DFT results

Q: What does r2SCAN give for Cd on Al's site in α-Al2O3 [R-3c] (charge -1)?
A: The O Bader charge (mean of 3 atoms, 2.1 Å from defect centre) is -1.57 e, the O Bader charge (mean of 3 atoms, 2.3 Å from defect centre) is -1.62 e, the Al Bader charge (mean of 4 atoms, 2.9 Å from defect centre) is 2.51 e, the Al Bader charge (mean of 3 atoms, 3.1 Å from defect centre) is 2.51 e, the O Bader charge (mean of 2 atoms, 3.2 Å from defect centre) is -1.68 e and the Bader effective charge of an individual O atom at a distance of 4.2 Å from the defect center is -1.67 e.

Task: estimate the r2SCAN result for a defect pair of the O self-interstitial and substitutional Al on the Ga site in monoclinic Ga2O3 (defect charge 0, 6-fold Ga site (Ga–O 1.94–2.07 Å) and 3-fold O site (O–Ga 1.84–1.94 Å)).
Answer: Bader effective charge of an individual O atom at a distance of 0.9 Å from the defect center -0.83 e, Bader effective charge of an individual O atom at a distance of 1.4 Å from the defect center -0.68 e, Bader effective charge of an individual O atom at a distance of 2.0 Å from the defect center -1.38 e, Bader effective charge of an individual O atom at a distance of 2.1 Å from the defect center -1.39 e, Bader effective charge of an individual Ga atom at a distance of 2.3 Å from the defect center 1.98 e and O Bader charge (mean of 2 atoms, 2.6 Å from defect centre) -1.38 e